Calculated properties

La₂GaAl₂Ge (P6̄m2, #187) (+1% biaxial strain in the (0001) plane) was studied in HISS+SOC, where its calculated band gap equals 0.00 eV.